compound  space group  system  theory  work function [eV]
TiTaMoGa  P4mm  (100) surface, ending in MoGa over TiTa  DFT (r2SCAN)  3.7
theta-CuAl2  I4/mcm  (100) surface, ending in half a plane of Al over Al  DFT (r2SCAN)  4.2
(110)-oriented Ti$_{2}$Ni surface  Fd-3m  terminated by Ti$_{2}$Ni$_{0.5}$ (out of Ti$_{2}$Ni), with Ti beneath  DFT (r2SCAN)  3.8
(210)-oriented cubic perovskite SrNbO$_{3}$ surface  Pm-3m  NbO$_{2}$-terminated, with SrO beneath  DFT (r2SCAN)  3.4
L12 TiCo3  Pm-3m  (100) surface, ending in 2 Co over TiCo  DFT (r2SCAN)  4.1
(010)-oriented In$_{2}$SnBi$_{2}$ surface  C2/m  In$_{2}$SnBi$_{2}$-terminated, with In$_{2}$SnBi$_{2}$ beneath  r2SCAN+rVV10  4.0
(100)-oriented RbCaFe$_{4}$As$_{4}$ surface  P4/mmm  CaFe$_{2}$As$_{2}$-terminated, with RbFe$_{2}$As$_{2}$ beneath  DFT (r2SCAN)  4.6
Ta7Mo  C2/m  (001) surface, ending in Ta over Ta and Ta  DFT (r2SCAN)  3.7
(100)-oriented YCoC surface  P4$_{2}$/mmc  Co$_{2}$C-terminated, with Y$_{2}$C beneath  DFT (r2SCAN)  4.4
(010)-oriented BaZnSn$_{2}$ surface  Cmcm  terminated by a half-occupied layer of Ba, with Zn beneath  DFT (r2SCAN)  2.4
Fe4AlSi3  P4/mmm  (101) surface, ending in AlSi over 2 Fe  DFT (r2SCAN)  5.0
(01-11)-oriented ytterbium oxyselenide surface  P-3m1  O-terminated, with Yb beneath  DFT (r2SCAN)  5.4